DFT results

crystal	method	remark	result
P-4m2 HgCdTe2(100) [zincblende (110)] on Pnnm InS(010)	r2SCAN+rVV10	-	W_sep 0.496 J m-2; shortest distance across the interface 2.54 Å; interfacial dipole energy -1.16 eV
Si3Ge(110) (P-4m2) [diamond structure (100)]/SnO(001) (P4/nmm) stack	r2SCAN+rVV10	-	W_sep 1.04 J m-2; shortest distance across the interface 2.53 Å; interfacial dipole energy 0.900 eV
Na3OCl(110) (Pm-3m)/GaAs(110) (F-43m) stack	r2SCAN+rVV10	-	W_sep 0.586 J m-2; shortest distance across the interface 1.80 Å; interfacial dipole energy -2.01 eV
Pt(100) (Fm-3m)/GeAsSe(001) (Pnna) stack	r2SCAN+rVV10	this method failed a lab check: work of separation	W_sep 1.92 J m-2
Ag2BaS2(10-11) (P-3m1)/Na3P(0001) (P63/mmc) stack, lattice match 2	r2SCAN+rVV10	-	W_sep 0.799 J m-2; shortest distance across the interface 2.38 Å; interfacial dipole energy 1.04 eV
Pt2Si(101) (I4/mmm)/LaNi2(110) (Fd-3m) stack	r2SCAN+rVV10	-	W_sep 3.36 J m-2; shortest distance across the interface 2.26 Å; contact potential difference Φ(Pt2Si) − Φ(LaNi2) 2.12 eV
Al(100) (Fm-3m)/CuAl(001) (C2/m) stack	r2SCAN+rVV10	-	W_sep 3.04 J m-2; shortest distance across the interface 2.49 Å; contact potential difference Φ(Al) − Φ(CuAl) -0.0708 eV
P-1 Bi4O7(010) on Fd-3m Si(111)	r2SCAN+rVV10	-	W_sep 2.37 J m-2; shortest distance across the interface 1.63 Å; interfacial dipole energy -1.13 eV
Sn(100) (I41/amd)/V3B4(110) (Immm) stack	r2SCAN+rVV10	-	W_sep 2.45 J m-2; shortest distance across the interface 2.38 Å; contact potential difference Φ(Sn) − Φ(V3B4) -0.791 eV
Pt(111) (Fm-3m)/Ba2Bi2O5(100) (P21/c) stack	r2SCAN+rVV10	this method failed a lab check: work of separation	W_sep 1.23 J m-2
Cu(110) (Fm-3m)/YNiSb(110) (F-43m) stack	r2SCAN+rVV10	this method failed a lab check: work of separation	W_sep 2.62 J m-2
AuZn(110) (Pm-3m)/La2Si2O7(011) (P21/c) stack	r2SCAN+rVV10	this method failed a lab check: work of separation	W_sep 0.943 J m-2
Fm-3m NdSb(100) on I4/mcm KN3(112)	r2SCAN+rVV10	this method failed a lab check: work of separation	W_sep 0.579 J m-2
Pm-3m TbMg(100) on I41/amd BaCu2O2(001)	r2SCAN+rVV10	this method failed a lab check: work of separation	W_sep 3.04 J m-2
P4/mmm MnIr(101) on Pm-3m TmTl(111)	r2SCAN+rVV10	-	W_sep 3.10 J m-2; shortest distance across the interface 2.78 Å; contact potential difference Φ(MnIr) − Φ(TmTl) 0.858 eV
Cmcm TiSi2(001) on I41/amd ThCl4(101)	r2SCAN+rVV10	this method failed a lab check: work of separation	W_sep 0.615 J m-2